Simulation summary

rVV10 run on tetragonal potassium bromoplatinite (K2PtBr4) [P4/mmm, no. 123], keeping the K2PtCl4 lattice finished: calculated Eg^dir = 1.159 eV
sX-LDA run on cubic molybdenum dinitride (MoN2) [Fd-3m, no. 227] finished: calculated Eg^dir = 0.488 eV
r2SCAN meta-GGA run on rhombohedral MgSnSe3 [R-3, no. 148] finished: calculated Eg^dir = 0.811 eV
PBE0 run on rhombohedral InAl5N4As2 [R3, no. 146], (0001) plane strained biaxially by +2.4%, remaining dimensions unchanged finished: calculated Eg^dir = 2.908 eV
EV93 run on MgSnBr6 [R-3], +3% biaxial strain in the (0001) plane finished: calculated Eg^dir = 1.512 eV
HSE12+SOC run on orthorhombic SrInAgSe3 [Cmcm, no. 63], keeping the SrYAgSe3 lattice finished: calculated Eg^dir = 0.903 eV
DFT (PBEsol) run on rhombohedral MgZnGa4O8 [R3m, no. 160] finished: calculated Eg^dir = 2.156 eV; vs experimental value: Zn0.5Mg0.5Ga2O4 (alloy, spinel, Fd-3m): band gap = 4.75 eV (single crystal)
HSE06 hybrid DFT run on trigonal Ba2PI [P-3m1, no. 164] finished: calculated Eg^dir = 2.151 eV
B1WC run on BaMg2As2 [I4/mmm], on the lattice of BaMg2P2 finished: calculated Eg^dir = 1.707 eV
HSE06 hybrid DFT run on rhombohedral LiBrF6 [R-3m, no. 166] (remark: doubtful: two programs disagree under PBEsol) finished: calculated Eg^dir = 4.840 eV
r2SCANh run on RbKPdBr4 [Pmmm] finished: calculated Eg^dir = 2.392 eV
HSE06 hybrid DFT run on tetragonal Cs4InF5 [I4, no. 79] finished: calculated Eg^dir = 4.877 eV, directional harmonic mean hole mass ⟨1/mh*⟩⁻¹ = 2.539 m0
r2SCAN meta-GGA run on trigonal Ba3Zr2PbO9 [P-3m1, no. 164], -2.25% (0001) biaxial strain finished: calculated Eg^dir = 3.906 eV
r2SCAN+rVV10 run on R-phase bismuth iron oxide, -2% (10-10) biaxial strain finished: calculated Eg^dir = 1.815 eV
HSE06 hybrid DFT run on tetragonal Be2ZnHgS4 [P-42m, no. 111] finished: calculated Eg^dir = 2.970 eV
HSE06 hybrid DFT run on rhombohedral MgHg2Zn2S5 [R3m, no. 160] finished: calculated Eg^dir = 1.699 eV
rVV10 run on monoclinic BiTeS2 [C2, no. 5] finished: calculated Eg^dir = 0.540 eV
HISS run on trigonal Ba3CaFe2O9 [P-3m1, no. 164] finished: calculated Eg^dir = 2.745 eV, highest spin moment of any atom = 2.864 μ_B
HSE06 hybrid DFT run on cubic HfFeIrAl [F-43m, no. 216] finished: calculated Eg^dir = 1.533 eV, Voigt–Reuss–Hill shear modulus = 141.0 GPa, Hill-averaged Young's modulus = 347.1 GPa, single-crystal elastic constant C11 = 380.6 GPa, single-crystal elastic constant C12 = 132.2 GPa, single-crystal elastic constant C44 = 153.5 GPa
vdW-DF2 run on cubic trilithium arsenide (Li3As) [Pm-3n, no. 223] finished: calculated Eg^dir = 1.099 eV
DFT-LDA run on rhombohedral LiScAlBiO6 [R3, no. 146], uniaxial strain ε = +3% along [1-100] finished: calculated Eg^dir = 1.340 eV
HSE06 hybrid DFT run on tetragonal silver gallate (AgGaO2) [I-42d, no. 122], uniaxial strain ε = -2.4% along [110] finished: calculated Eg^dir = 1.708 eV, strain energy = 2.086 meV atom⁻¹, longitudinal stress in uniaxial tension (+) or compression (−) = -2.049 GPa; vs experimental value: unstrained AgGaO2 (β, cristobalite structure, Pna21): band gap = 2.18 eV
GW (G0W0 from HSE06) run on tetragonal Ga2SnTe [I-42d, no. 122] finished: calculated Eg^dir = 0.858 eV
evGW0@r2SCAN run on Cu2HgSiSe2Te2 [C2] finished: calculated Eg^dir = 0.343 eV